Relaxed structures from a DFT study of Co on Si's site in GeSi3 (P-4m2)

They can include metastable forms and reference structures, such as a clean host or a free molecule. Learned potentials proposed many of the starting structures, and made any amorphous part.

A periodic cell (CoGe24Si71, charge -1), relaxed in r2SCAN:
96
Lattice="7.7711 0 -10.9852 3.8855 11.6566 -5.4926 7.7711 3.8855 10.9852" pbc="T T T"
Si 9.711 5.813 -13.698
Si 9.74 9.722 -13.726
Si 13.627 11.91 -12.588
Si 9.714 7.775 -12.382
Si 9.713 11.668 -12.383
Ge 11.728 11.692 -11.073
Ge 7.767 7.771 -10.979
Ge 11.672 7.774 -11
Ge 7.772 11.656 -10.978
Ge 7.771 0.064 -10.924
Ge 7.744 3.843 -10.949
Si 7.767 5.817 -9.59
Si 11.647 5.819 -9.601
Si 7.764 9.715 -9.571
Si 11.674 9.744 -9.63
Si 15.56 13.601 -9.613
Si 7.7 1.973 -9.391
Co 9.72 1.943 -8.526
Si 9.711 5.745 -8.256
Si 9.73 9.701 -8.263
Si 13.61 9.718 -8.275
Si 5.829 5.822 -8.233
Si 5.832 9.735 -8.204
Si 9.701 3.629 -7.097
Si 5.807 3.881 -6.883
Si 9.718 7.726 -6.926
Si 5.828 7.77 -6.892
Si 13.603 7.775 -6.919
Si 9.724 11.65 -6.904
Si 13.619 11.654 -6.923
Si 5.832 11.682 -6.843
Ge 11.603 3.843 -5.587
Ge 7.819 3.85 -5.571
Ge 3.887 7.78 -5.482
Ge 7.783 7.761 -5.506
Ge 11.657 7.76 -5.518
Ge 11.682 11.649 -5.516
Ge 7.799 11.695 -5.46
Ge 15.552 11.651 -5.498
Si 3.881 1.947 -4.086
Si 7.767 1.938 -4.121
Si 3.875 5.835 -4.073
Si 7.782 5.795 -4.133
Si 11.65 5.792 -4.148
Si 3.905 9.734 -4.091
Si 7.783 9.715 -4.111
Si 11.665 9.705 -4.107
Si 15.55 9.709 -4.083
Si 11.745 13.594 -4.115
Si 15.586 13.597 -4.098
Si 5.837 1.942 -2.756
Si 9.721 1.939 -2.783
Si 5.839 5.834 -2.761
Si 9.721 5.819 -2.784
Si 13.585 5.815 -2.772
Si 9.723 9.721 -2.763
Si 5.849 9.794 -2.759
Si 9.852 13.595 -2.752
Si 13.656 13.603 -2.755
Si 1.946 1.947 -2.726
Si 13.602 9.707 -2.748
Si 1.937 3.866 -1.352
Si 5.824 3.883 -1.398
Si 9.723 3.879 -1.436
Si 13.613 3.897 -1.394
Si 5.841 7.81 -1.431
Si 9.718 7.769 -1.437
Si 13.591 7.753 -1.414
Si 9.746 11.66 -1.404
Si 13.606 11.658 -1.41
Ge 7.739 11.691 -0.083
Ge 7.787 3.885 -0.02
Ge 11.652 3.884 -0.012
Ge 7.778 7.775 -0.025
Ge 11.644 7.771 -0.012
Ge 11.674 11.654 0.013
Ge 3.89 3.829 0.051
Si 7.769 9.742 1.347
Si 7.735 5.83 1.385
Si 11.576 5.827 1.387
Si 11.661 9.709 1.405
Si 11.67 13.603 1.417
Si 3.964 1.918 1.584
Si 5.808 5.82 2.74
Si 9.66 5.835 2.738
Si 9.701 9.726 2.722
Si 9.718 13.609 2.747
Si 13.468 5.835 2.751
Si 5.846 3.873 4.088
Si 9.717 3.889 4.085
Si 9.701 7.784 4.079
Si 9.723 11.66 4.083
Ge 7.781 3.888 5.501
Ge 7.766 7.773 5.49
Ge 11.639 7.785 5.502
Si 7.78 5.83 6.902

A periodic cell (CoGe24Si71, charge +1), relaxed in r2SCAN:
96
Lattice="7.7711 0 -10.9852 3.8855 11.6566 -5.4926 7.7711 3.8855 10.9852" pbc="T T T"
Si 13.599 11.738 -12.461
Si 9.711 7.775 -12.395
Si 9.712 11.657 -12.393
Ge 7.785 3.877 -10.973
Ge 11.654 7.775 -10.995
Ge 11.662 11.682 -11.009
Si 7.763 5.83 -9.591
Si 11.657 5.83 -9.587
Si 7.765 9.711 -9.59
Si 11.659 9.723 -9.596
Si 15.547 13.604 -9.581
Si 7.867 1.95 -9.505
Si 9.708 5.813 -8.26
Si 5.85 1.945 -8.23
Co 9.714 1.94 -8.24
Si 9.704 9.717 -8.249
Si 13.591 9.718 -8.246
Si 9.71 3.798 -6.979
Si 5.826 3.887 -6.898
Si 5.822 7.77 -6.901
Si 9.716 7.761 -6.898
Si 13.6 7.769 -6.907
Si 5.824 11.659 -6.898
Si 9.711 11.663 -6.888
Si 13.596 11.658 -6.901
Ge 7.776 3.87 -5.514
Ge 11.644 3.867 -5.52
Ge 7.766 7.767 -5.506
Ge 11.659 7.77 -5.502
Ge 11.655 11.645 -5.491
Ge 7.748 11.66 -5.477
Ge 15.537 11.654 -5.497
Si 3.877 1.946 -4.101
Si 7.771 1.946 -4.09
Si 3.88 5.832 -4.096
Si 7.774 5.826 -4.099
Si 11.641 5.825 -4.105
Si 3.88 9.711 -4.092
Si 7.772 9.707 -4.093
Si 11.66 9.702 -4.083
Si 15.545 9.713 -4.093
Si 11.637 13.595 -4.104
Si 15.528 13.589 -4.09
Si 5.816 1.942 -2.752
Si 5.816 5.821 -2.75
Si 9.709 5.822 -2.753
Si 13.599 5.818 -2.763
Si 5.826 9.732 -2.762
Si 9.713 9.713 -2.75
Si 17.477 13.603 -2.752
Si 9.715 1.944 -2.75
Si 13.611 9.707 -2.741
Si 17.484 9.717 -2.747
Si 13.579 13.602 -2.748
Si 1.94 3.885 -1.406
Si 5.824 3.874 -1.391
Si 9.716 3.883 -1.406
Si 13.599 3.9 -1.392
Si 5.832 7.777 -1.405
Si 9.718 7.769 -1.413
Si 13.593 7.752 -1.403
Si 9.709 11.658 -1.411
Si 13.591 11.657 -1.411
Ge 0.018 0.011 0.023
Ge 3.862 3.876 0.019
Ge 7.772 3.889 0
Ge 11.656 3.878 0.007
Ge 7.776 7.772 -0.011
Ge 11.656 7.772 0
Ge 7.763 11.677 -0.021
Ge 11.653 11.656 -0.005
Ge 15.538 11.657 -0.013
Si 7.78 5.833 1.399
Si 11.673 5.827 1.392
Si 7.754 9.714 1.387
Si 11.654 9.716 1.399
Si 11.657 13.597 1.398
Si 3.79 1.939 1.472
Si 5.803 1.945 2.749
Si 5.832 5.828 2.737
Si 9.728 5.833 2.744
Si 9.706 9.723 2.729
Si 13.597 9.713 2.743
Si 13.598 13.599 2.745
Si 9.726 13.608 2.753
Si 5.826 3.886 4.083
Si 9.708 3.888 4.085
Si 9.705 7.778 4.078
Si 9.706 11.657 4.081
Ge 7.768 3.884 5.492
Ge 11.652 3.886 5.488
Ge 7.767 7.774 5.487
Ge 11.649 7.777 5.485
Ge 11.65 11.658 5.482
Si 7.773 5.829 6.885
Si 9.71 5.83 8.236

A periodic cell (CoGe24Si71, charge -2, atomic moments summing to 2 μB), relaxed in r2SCAN:
96
Lattice="7.7711 0 -10.9852 3.8855 11.6566 -5.4926 7.7711 3.8855 10.9852" pbc="T T T"
Si 9.714 5.823 -13.722
Si 9.732 9.72 -13.726
Si 13.596 11.747 -12.472
Si 9.717 7.773 -12.383
Si 9.73 11.671 -12.388
Ge 7.762 0.038 -10.963
Ge 7.764 3.852 -10.961
Ge 7.77 7.765 -10.976
Ge 11.663 7.765 -10.978
Ge 11.697 11.647 -11.007
Si 7.785 5.815 -9.58
Si 11.636 5.814 -9.585
Si 7.769 9.716 -9.58
Si 11.651 9.718 -9.587
Si 15.534 13.595 -9.611
Si 7.862 1.944 -9.503
Si 5.848 1.944 -8.265
Co 9.713 1.946 -8.239
Si 5.838 5.824 -8.235
Si 9.712 5.812 -8.207
Si 5.825 9.722 -8.232
Si 9.718 9.717 -8.239
Si 13.599 9.71 -8.245
Si 9.711 3.797 -6.974
Si 5.844 3.873 -6.895
Si 5.832 7.772 -6.893
Si 9.708 7.776 -6.902
Si 13.594 7.768 -6.898
Si 5.828 11.656 -6.872
Si 9.707 11.656 -6.903
Si 13.597 11.658 -6.904
Ge 3.894 0.002 -5.497
Ge 3.897 3.883 -5.493
Ge 7.809 3.898 -5.511
Ge 11.617 3.894 -5.515
Ge 3.886 7.778 -5.486
Ge 7.776 7.778 -5.485
Ge 11.649 7.769 -5.49
Ge 7.783 11.694 -5.474
Ge 11.652 11.665 -5.499
Ge 15.54 11.657 -5.493
Si 3.887 1.942 -4.083
Si 7.768 1.942 -4.115
Si 3.886 5.827 -4.087
Si 7.767 5.828 -4.09
Si 11.665 5.82 -4.089
Si 3.903 9.728 -4.09
Si 7.755 9.728 -4.092
Si 11.646 9.72 -4.096
Si 15.541 9.712 -4.087
Si 11.657 13.599 -4.079
Si 15.559 13.601 -4.085
Si 5.84 1.944 -2.75
Si 9.71 1.944 -2.762
Si 13.589 9.717 -2.752
Si 13.609 13.601 -2.751
Si 1.947 1.944 -2.729
Si 5.832 5.825 -2.744
Si 9.715 5.834 -2.75
Si 13.599 5.834 -2.737
Si 5.829 9.732 -2.717
Si 9.702 9.724 -2.749
Si 1.944 3.888 -1.379
Si 5.819 3.886 -1.406
Si 9.713 3.885 -1.409
Si 13.607 3.878 -1.406
Si 5.825 7.768 -1.411
Si 9.71 7.777 -1.405
Si 13.609 7.782 -1.399
Si 9.698 11.67 -1.405
Si 13.599 11.658 -1.402
Ge 3.896 3.845 0.023
Ge 7.768 3.879 -0.004
Ge 11.658 3.887 -0.004
Ge 7.765 7.774 0.002
Ge 11.655 7.766 -0.001
Ge 7.729 11.646 -0.027
Ge 11.646 11.656 -0.003
Si 7.755 5.826 1.401
Si 11.655 5.825 1.412
Si 7.778 9.722 1.402
Si 11.663 9.711 1.406
Si 11.652 13.601 1.403
Si 3.791 1.94 1.48
Si 5.805 1.944 2.718
Si 5.811 5.821 2.744
Si 9.702 5.829 2.74
Si 9.695 13.599 2.732
Si 9.716 9.71 2.75
Si 5.813 3.873 4.088
Si 9.714 3.887 4.09
Si 9.718 7.768 4.095
Si 9.716 11.66 4.087
Ge 7.762 3.889 5.487
Ge 7.767 7.766 5.494
Si 7.776 5.826 6.906

A periodic cell (CoGe24Si71, atomic moments summing to 0.8 μB), relaxed in r2SCAN:
96
Lattice="7.7711 0 -10.9852 3.8855 11.6566 -5.4926 7.7711 3.8855 10.9852" pbc="T T T"
Si 13.663 11.703 -12.512
Si 9.713 7.777 -12.396
Si 9.723 11.67 -12.398
Ge 11.706 11.684 -11.052
Ge 7.766 3.887 -10.979
Ge 11.658 7.766 -10.995
Ge 7.803 0.055 -10.931
Si 7.76 5.848 -9.602
Si 11.646 5.816 -9.591
Si 7.767 9.726 -9.593
Si 11.669 9.73 -9.618
Si 15.54 13.601 -9.601
Si 7.866 2.009 -9.475
Si 9.698 5.848 -8.258
Si 9.718 9.73 -8.264
Si 13.597 9.711 -8.256
Si 5.839 1.961 -8.237
Co 9.721 1.951 -8.21
Si 9.64 3.845 -7.014
Si 5.812 3.898 -6.894
Si 5.822 7.78 -6.904
Si 9.713 7.783 -6.912
Si 13.593 7.765 -6.912
Si 5.826 11.663 -6.889
Si 9.714 11.658 -6.904
Si 13.603 11.654 -6.912
Ge 11.605 3.853 -5.559
Ge 7.764 3.891 -5.511
Ge 7.769 7.761 -5.508
Ge 11.652 7.761 -5.508
Ge 7.77 11.65 -5.488
Ge 11.66 11.65 -5.508
Ge 15.54 11.656 -5.5
Si 3.879 1.946 -4.099
Si 7.773 1.943 -4.115
Si 3.874 5.836 -4.094
Si 7.763 5.823 -4.093
Si 11.637 5.802 -4.124
Si 3.889 9.726 -4.095
Si 7.775 9.695 -4.105
Si 11.656 9.704 -4.104
Si 15.539 9.712 -4.096
Si 11.65 13.591 -4.106
Si 15.541 13.599 -4.096
Si 5.827 1.939 -2.759
Si 9.712 1.941 -2.763
Si 9.71 5.819 -2.759
Si 13.588 5.819 -2.765
Si 5.838 9.695 -2.76
Si 9.716 9.705 -2.758
Si 13.597 9.713 -2.755
Si 9.704 13.581 -2.754
Si 13.592 13.602 -2.757
Si 17.486 13.609 -2.751
Si 5.811 5.81 -2.745
Si 17.478 9.716 -2.746
Si 1.936 3.884 -1.4
Si 5.805 3.864 -1.389
Si 9.715 3.879 -1.414
Si 13.618 3.904 -1.384
Si 5.828 7.755 -1.412
Si 9.712 7.763 -1.416
Si 13.59 7.763 -1.414
Si 9.725 11.646 -1.409
Si 13.595 11.66 -1.416
Ge 3.848 3.834 0.045
Ge 7.766 3.878 -0.011
Ge 11.659 3.888 -0.003
Ge 7.77 7.765 -0.012
Ge 11.652 7.77 -0.009
Ge 7.775 11.653 -0.022
Ge 11.661 11.652 -0.003
Ge 15.536 11.674 -0.017
Si 7.769 5.822 1.391
Si 11.662 5.832 1.395
Si 7.769 9.708 1.389
Si 11.655 9.711 1.398
Si 11.654 13.599 1.395
Si 3.798 1.873 1.493
Si 5.823 5.82 2.733
Si 9.713 5.832 2.738
Si 9.71 9.718 2.736
Si 13.595 9.722 2.74
Si 9.717 13.616 2.746
Si 13.595 13.611 2.742
Si 5.812 3.872 4.071
Si 9.705 3.888 4.079
Si 9.702 7.775 4.081
Si 9.71 11.663 4.079
Ge 7.757 3.883 5.483
Ge 11.655 3.894 5.478
Ge 7.76 7.77 5.484
Ge 11.639 7.78 5.489
Ge 11.651 11.668 5.485
Si 7.767 5.825 6.886
Si 9.709 5.83 8.237

A periodic cell (CoGe12Si35, charge +1), relaxed in HSE06:
48
Lattice="-3.8855 -7.7711 -5.4926 3.8855 -7.7711 5.4926 -7.7711 3.8855 5.4926" pbc="T T T"
Si -5.78 -5.817 -2.737
Co -1.927 -5.823 -2.629
Si -1.956 -7.776 -1.487
Si -1.964 -3.887 -1.477
Si -1.927 -11.677 -1.379
Si -5.827 -7.768 -1.422
Si -5.855 -3.866 -1.389
Ge -3.882 -7.759 -0.035
Ge -11.618 -3.869 0.018
Ge -7.811 -3.868 0.019
Ge -3.892 -3.898 -0.03
Si -3.872 -9.714 1.381
Si -0.01 -9.707 1.392
Si -7.764 -5.837 1.376
Si -3.881 -5.83 1.385
Si -0.018 -5.838 1.388
Si -3.912 -1.943 1.383
Si -0.028 -1.949 1.375
Si 0.174 -13.588 1.526
Si -7.93 -1.935 1.494
Si -5.821 -9.703 2.725
Si -1.946 -9.705 2.744
Si -9.717 -5.864 2.682
Si -5.828 -5.824 2.727
Si -1.953 -5.832 2.747
Si -5.878 -1.954 2.738
Si -1.961 -1.944 2.731
Si -5.826 -11.649 4.069
Si -5.82 -7.767 4.074
Si -1.952 -7.777 4.102
Si 1.956 -7.747 4.125
Si -5.823 -3.891 4.078
Si -1.94 -3.886 4.076
Si -5.821 -0.004 4.069
Ge -7.789 -3.876 5.438
Ge -7.784 -0.025 5.434
Ge -7.732 -7.773 5.507
Ge -3.909 -7.779 5.508
Ge -0.002 -7.77 5.491
Ge -3.879 -3.882 5.477
Ge 0.002 -3.885 5.482
Ge -3.882 -0.009 5.47
Si -3.862 -5.823 6.88
Si 0.037 -5.824 6.886
Si -3.882 -1.944 6.881
Si -5.816 -5.792 8.194
Si -1.916 -5.832 8.227
Si -5.831 -1.944 8.209

A periodic cell (CoGe12Si35, charge +1), relaxed in HSE06:
48
Lattice="-3.8855 -7.7711 -5.4926 3.8855 -7.7711 5.4926 -7.7711 3.8855 5.4926" pbc="T T T"
Si -5.821 -5.823 -2.742
Co -1.938 -5.821 -2.699
Si -1.938 -11.666 -1.392
Si -5.829 -7.771 -1.421
Si -1.95 -7.793 -1.426
Si -5.836 -3.872 -1.404
Si -1.956 -3.865 -1.418
Ge -3.884 -11.651 -0.005
Ge -3.891 -7.764 -0.019
Ge -11.635 -3.889 -0.004
Ge -7.79 -3.884 0.001
Ge -3.893 -3.892 -0.01
Si 0.037 -13.592 1.432
Si -3.882 -9.714 1.392
Si -0.004 -9.713 1.4
Si -7.762 -5.834 1.379
Si -3.887 -5.831 1.393
Si -0.005 -5.833 1.393
Si -7.802 -1.94 1.417
Si -3.892 -1.94 1.397
Si -0.01 -1.94 1.389
Si -5.829 -9.709 2.732
Si -1.946 -9.704 2.742
Si -9.708 -5.839 2.701
Si -5.83 -5.825 2.735
Si -1.946 -5.823 2.738
Si -1.944 -1.947 2.739
Si -5.843 -1.951 2.755
Si -5.825 -11.652 4.073
Si -5.823 -7.77 4.074
Si -1.944 -7.767 4.084
Si 1.942 -7.757 4.107
Si -5.824 -3.895 4.087
Si -1.939 -3.888 4.081
Si -5.823 0.004 4.076
Ge -7.749 -7.757 5.49
Ge -3.897 -7.769 5.49
Ge -0.006 -7.776 5.491
Ge -7.779 -3.882 5.467
Ge -3.88 -3.885 5.484
Ge -7.772 -0.011 5.462
Ge -3.882 -0.006 5.477
Si -3.872 -5.828 6.879
Si 0.007 -5.827 6.879
Si -3.884 -1.944 6.879
Si -5.819 -5.817 8.207
Si -1.934 -5.83 8.229
Si -5.825 -1.941 8.217

A periodic cell (CoGe12Si35, net moment 1 μB), relaxed in HSE06:
48
Lattice="-3.8855 -7.7711 -5.4926 3.8855 -7.7711 5.4926 -7.7711 3.8855 5.4926" pbc="T T T"
Si -5.902 -5.822 -2.754
Si -1.937 -7.759 -1.463
Si -1.955 -3.907 -1.456
Si -1.941 -11.66 -1.399
Si -5.834 -7.767 -1.422
Si -5.854 -3.879 -1.4
Ge -0.007 -15.51 0.024
Ge -0.008 -11.675 0.021
Ge -7.758 -7.779 0.005
Ge -3.875 -7.764 -0.038
Ge -7.772 -3.851 0.045
Ge -3.882 -3.892 -0.032
Si -3.889 -9.708 1.391
Si -0.023 -9.716 1.387
Si -7.746 -5.832 1.396
Si -3.886 -5.833 1.382
Si -0.01 -5.833 1.381
Si -3.839 -1.945 1.387
Si 0.013 -1.94 1.373
Si -0.032 -13.589 1.516
Si -7.736 -1.942 1.525
Si -1.955 -9.703 2.748
Si 1.921 -9.708 2.723
Si -9.7 -5.833 2.706
Si -1.947 -5.829 2.733
Si -5.751 -1.952 2.746
Co -9.714 -1.938 2.721
Si -1.91 -1.946 2.734
Si -5.819 -9.706 2.762
Si -5.814 -5.838 2.758
Si -5.828 -11.638 4.123
Si -5.823 -7.778 4.123
Si -1.958 -7.765 4.093
Si 1.935 -7.76 4.103
Si -5.806 -3.892 4.092
Si -1.942 -3.889 4.076
Si -5.81 -0.005 4.089
Ge -7.785 -0.01 5.447
Ge -3.881 -7.797 5.541
Ge -0.012 -7.769 5.494
Ge -7.784 -3.884 5.453
Ge -3.873 -3.888 5.502
Ge -0.007 -3.879 5.486
Si -3.894 -5.829 6.904
Si -0.054 -5.821 6.894
Si -3.876 -1.946 6.905
Si -5.837 -1.942 8.22
Si -1.97 -5.818 8.267

A periodic cell (CoGe12Si35, charge -1), relaxed in HSE06:
48
Lattice="-3.8855 -7.7711 -5.4926 3.8855 -7.7711 5.4926 -7.7711 3.8855 5.4926" pbc="T T T"
Ge -3.896 -7.719 -5.433
Si -5.99 -5.816 -2.721
Si -1.935 -7.523 -1.609
Si -1.959 -4.146 -1.604
Si -1.931 -11.631 -1.392
Si -5.834 -7.767 -1.402
Si -5.862 -3.87 -1.375
Ge -3.825 -7.741 -0.077
Ge -0.063 -7.75 -0.079
Ge -3.832 -3.914 -0.077
Ge -0.065 -3.919 -0.086
Ge -3.891 -11.645 -0.001
Ge -7.758 -7.776 0.03
Ge -0.011 -11.696 0.062
Ge -7.771 -3.82 0.095
Si 0.033 -1.959 1.347
Si -3.881 -9.681 1.374
Si -0.027 -9.696 1.366
Si -7.745 -5.822 1.417
Si -3.898 -5.83 1.378
Si -0.008 -5.835 1.378
Si -3.778 -1.968 1.353
Si -0.093 -13.593 1.621
Si -7.683 -1.941 1.648
Co -9.719 -1.941 2.46
Si 1.902 -9.78 2.741
Si -1.952 -9.708 2.745
Si -9.701 -5.765 2.726
Si -1.953 -5.833 2.737
Si 1.924 -5.827 2.748
Si -1.88 -1.942 2.733
Si -5.807 -9.7 2.771
Si -5.809 -5.838 2.783
Si -5.651 -1.956 2.757
Si -1.967 -7.774 4.102
Si 1.948 -7.792 4.101
Si -5.807 -3.885 4.112
Si -1.944 -3.888 4.081
Si -5.81 -0.015 4.108
Si -5.824 -11.63 4.15
Si -5.822 -7.781 4.154
Ge -0.007 -7.771 5.49
Ge -3.873 -3.891 5.523
Ge -3.878 -7.827 5.584
Si -3.914 -5.838 6.92
Si -0.103 -5.822 6.891
Si -3.88 -1.946 6.927
Si -1.994 -5.817 8.292

A periodic cell (CoGe12Si35, charge -2, net moment 3 μB), relaxed in HSE06:
48
Lattice="-3.8855 -7.7711 -5.4926 3.8855 -7.7711 5.4926 -7.7711 3.8855 5.4926" pbc="T T T"
Si -5.815 -5.833 -2.794
Si -1.933 -9.696 -2.715
Co -1.942 -5.824 -2.733
Si -1.942 -11.653 -1.423
Si -5.815 -7.755 -1.407
Si -1.94 -7.734 -1.433
Si -5.817 -3.909 -1.418
Si -1.937 -3.919 -1.429
Ge -3.884 -11.659 0.004
Ge -0.024 -11.688 0.01
Ge -7.77 -7.76 -0.006
Ge -3.858 -7.792 0
Ge -0.029 -7.796 0
Ge -7.743 -3.853 0.005
Ge -3.861 -3.862 -0.004
Ge -0.028 -3.847 0.003
Si 0.05 -13.611 1.432
Si -3.901 -9.719 1.416
Si 0.01 -9.732 1.4
Si -7.774 -5.813 1.396
Si -3.887 -5.826 1.382
Si 0.007 -5.821 1.369
Si -7.81 -1.94 1.442
Si -3.88 -1.941 1.424
Si 0.031 -1.922 1.41
Si -1.938 -9.72 2.748
Si -5.825 -5.828 2.746
Si -1.932 -5.82 2.725
Si 1.932 -5.826 2.74
Si -5.836 -1.93 2.725
Si -1.92 -1.931 2.749
Si -5.836 -9.722 2.771
Si 1.928 -9.73 2.777
Si -5.834 -11.666 4.113
Si -5.831 -7.766 4.106
Si -1.943 -7.757 4.072
Si 1.938 -7.775 4.068
Si -5.845 -3.875 4.083
Si -1.942 -3.884 4.084
Si -5.847 0 4.092
Ge -3.865 -7.798 5.501
Ge -0.001 -7.776 5.494
Ge 3.858 -7.75 5.499
Ge -3.896 -3.89 5.494
Si -3.911 -5.841 6.894
Si -0.02 -5.835 6.902
Si -3.885 -1.939 6.891
Si -1.966 -5.825 8.243

A periodic cell (CoGe12Si35, charge -3, net moment 2 μB), relaxed in HSE06:
48
Lattice="-3.8855 -7.7711 -5.4926 3.8855 -7.7711 5.4926 -7.7711 3.8855 5.4926" pbc="T T T"
Si -5.864 -5.832 -2.772
Si -1.935 -9.66 -2.686
Si -1.934 -7.597 -1.528
Si -1.934 -4.058 -1.525
Si -1.941 -11.641 -1.428
Si -5.815 -7.762 -1.394
Si -5.815 -3.905 -1.402
Ge -3.882 -11.661 0.009
Ge -0.043 -11.7 0.03
Ge -3.821 -7.778 -0.029
Ge -0.062 -7.792 -0.025
Ge -7.769 -7.749 0.013
Ge -3.821 -3.878 -0.029
Ge -0.063 -3.852 -0.019
Ge -7.725 -3.847 0.039
Si -3.907 -9.702 1.399
Si 0 -9.722 1.394
Si -7.766 -5.813 1.433
Si -3.88 -5.829 1.387
Si 0.012 -5.821 1.356
Si -3.851 -1.952 1.402
Si 0.046 -1.935 1.404
Si -0.02 -13.617 1.463
Si -7.753 -1.935 1.49
Co -9.72 -1.94 2.567
Si -1.951 -9.727 2.742
Si -1.921 -5.821 2.73
Si 1.923 -5.829 2.748
Si -5.776 -1.926 2.734
Si -1.909 -1.927 2.74
Si 1.903 -9.769 2.8
Si -5.835 -9.723 2.773
Si -5.807 -5.834 2.775
Si -5.829 -11.652 4.146
Si -5.832 -7.782 4.134
Si -1.946 -7.763 4.073
Si 1.936 -7.791 4.061
Si -5.839 -3.867 4.099
Si -1.94 -3.878 4.086
Si -5.845 -0.001 4.108
Ge -3.851 -7.801 5.526
Ge -0.001 -7.769 5.494
Ge 3.841 -7.746 5.513
Ge -3.889 -3.898 5.509
Si -3.928 -5.842 6.922
Si -0.05 -5.834 6.913
Si -3.89 -1.937 6.898
Si -1.98 -5.815 8.268

A periodic cell (CoGe12Si35, charge -1, net moment 2 μB), relaxed in HSE06:
48
Lattice="-3.8855 -7.7711 -5.4926 3.8855 -7.7711 5.4926 -7.7711 3.8855 5.4926" pbc="T T T"
Si -5.828 -5.835 -2.796
Si -1.945 -11.627 -1.42
Si -5.822 -7.752 -1.409
Si -1.938 -7.682 -1.371
Si -1.947 -3.97 -1.367
Si -5.822 -3.907 -1.426
Ge -3.885 -11.653 -0.002
Ge -0.025 -11.677 -0.007
Ge -7.774 -7.761 -0.004
Ge -3.88 -7.774 0.012
Ge -0.003 -7.779 0.016
Ge -7.746 -3.86 -0.01
Ge -3.888 -3.877 0.01
Ge -0.002 -3.868 0.008
Si 0.028 -13.599 1.426
Si -3.894 -9.72 1.413
Si 0.003 -9.74 1.393
Si -7.769 -5.806 1.391
Si -3.9 -5.825 1.411
Si 0.013 -5.822 1.4
Si -7.797 -1.943 1.432
Si -3.873 -1.935 1.422
Si 0.016 -1.914 1.404
Si 1.934 -9.787 2.749
Si -1.936 -9.718 2.742
Si -9.705 -5.756 2.748
Si -1.937 -5.819 2.735
Si 1.942 -5.825 2.746
Co -9.714 -1.939 2.732
Si -5.828 -1.937 2.721
Si -5.833 -9.718 2.759
Si -5.837 -5.827 2.759
Si -1.923 -1.934 2.752
Si -5.829 -11.665 4.099
Si -5.832 -7.773 4.103
Si -1.94 -7.764 4.071
Si 1.944 -7.801 4.077
Si -5.839 -3.873 4.086
Si -1.946 -3.885 4.089
Si -5.836 -0.002 4.082
Ge -3.866 -7.797 5.487
Ge 0.001 -7.78 5.487
Ge 3.87 -7.755 5.486
Ge -3.897 -3.89 5.497
Si -3.901 -5.851 6.885
Si -0.019 -5.833 6.891
Si -3.885 -1.94 6.891
Si -1.962 -5.829 8.235

A periodic cell (CoGe12Si35, charge -2, net moment 1 μB), relaxed in HSE06 with forces of up to 0.10 eV/Å left:
48
Lattice="-3.8855 -7.7711 -5.4926 3.8855 -7.7711 5.4926 -7.7711 3.8855 5.4926" pbc="T T T"
Si -5.894 -5.832 -2.763
Si -1.94 -9.594 -2.724
Si -1.942 -7.513 -1.451
Si -1.942 -4.157 -1.484
Si -1.947 -11.606 -1.429
Si -5.823 -7.759 -1.392
Si -5.83 -3.898 -1.403
Ge -0.034 -15.512 0.016
Ge -0.047 -11.69 0.012
Ge -3.847 -7.764 -0.006
Ge -0.036 -7.768 -0.008
Ge -7.771 -7.748 0.021
Ge -3.844 -3.911 -0.027
Ge -0.035 -3.887 -0.029
Ge -7.737 -3.835 0.036
Si -3.897 -9.709 1.397
Si -0.007 -9.726 1.375
Si -7.762 -5.797 1.426
Si -3.9 -5.83 1.417
Si 0.018 -5.821 1.39
Si -3.829 -1.962 1.387
Si 0.031 -1.931 1.384
Si -0.057 -13.591 1.471
Si -7.725 -1.914 1.494
Co -9.723 -1.956 2.537
Si -1.943 -9.725 2.736
Si -1.928 -5.819 2.74
Si -5.748 -1.935 2.727
Si -1.906 -1.931 2.743
Si 1.909 -9.844 2.761
Si -5.827 -9.717 2.767
Si -5.823 -5.835 2.791
Si 1.933 -5.829 2.759
Si -5.827 -11.648 4.136
Si -5.831 -7.787 4.137
Si -1.94 -7.768 4.068
Si 1.946 -7.828 4.067
Si -5.834 -3.866 4.099
Si -1.947 -3.878 4.092
Si -5.824 -0.003 4.094
Ge -3.845 -7.796 5.511
Ge 0.003 -7.782 5.485
Ge -3.894 -3.888 5.515
Ge 0.001 -3.888 5.495
Si -3.917 -5.846 6.908
Si -0.053 -5.838 6.897
Si -3.888 -1.932 6.907
Si -1.978 -5.815 8.259

A periodic cell (CoGe12Si35, charge +1), relaxed in DD-RSH-CAM with forces of up to 0.14 eV/Å left:
48
Lattice="-3.8855 -7.7711 -5.4926 3.8855 -7.7711 5.4926 -7.7711 3.8855 5.4926" pbc="T T T"
Si -5.799 -5.811 -2.765
Co -1.932 -5.835 -2.456
Si -1.964 -7.925 -1.483
Si -5.831 -7.77 -1.452
Si -1.966 -3.745 -1.482
Si -1.914 -11.709 -1.369
Si -5.865 -3.866 -1.393
Ge -3.888 -7.769 -0.053
Ge -3.887 -3.891 -0.046
Ge -11.624 -3.84 0.031
Ge -7.798 -3.838 0.042
Si -3.883 -9.718 1.388
Si -0.016 -9.71 1.393
Si -7.749 -5.841 1.374
Si -3.878 -5.833 1.379
Si -0.028 -5.833 1.373
Si -0.013 -1.951 1.367
Si -3.897 -1.938 1.382
Si 0.169 -13.591 1.592
Si -7.941 -1.934 1.564
Si -5.827 -9.71 2.728
Si -1.951 -9.701 2.738
Si -9.707 -5.936 2.657
Si -5.819 -5.836 2.73
Si -1.952 -5.835 2.738
Si -5.868 -1.952 2.703
Si -1.945 -1.951 2.709
Si -5.822 -11.645 4.092
Si -5.819 -7.779 4.084
Si -1.969 -7.775 4.1
Si 1.96 -7.707 4.127
Si -5.818 -3.886 4.056
Si -1.933 -3.885 4.059
Si -5.818 -0.008 4.054
Ge -7.79 -3.88 5.417
Ge -7.791 -0.017 5.41
Ge -3.876 -0.005 5.449
Ge -7.73 -7.806 5.525
Ge -3.908 -7.808 5.531
Ge -0.009 -7.766 5.476
Ge -3.874 -3.878 5.459
Ge 0.001 -3.885 5.474
Si -3.853 -5.816 6.874
Si 0.017 -5.823 6.895
Si -3.878 -1.94 6.873
Si -1.924 -5.821 8.234
Si -5.813 -5.719 8.163
Si -5.834 -1.937 8.183
